| Crystal | System | Functional | Remark | Isotropic hyperfine constant a(²⁹Si) [MHz] | ²⁹Si anisotropic HFCC A_aniso (A∥ = A_iso + 2A_aniso) [MHz] |
|---|---|---|---|---|---|
| silicon (Si) | complex formed by zinc on a lattice site and antimony on a lattice site (ZnSi–SbSi), charge 0, spin 1/2, about Cs symmetry, nucleus: Si with 4 Si at 2.36 to 2.37 Å, 3.81 Å from the atom with the most spin, mean of 2 alike | hybrid DFT (HSE06) | probably depends on the cell's size; the isotropic part lacks core polarization | -10.8 | -4.41 |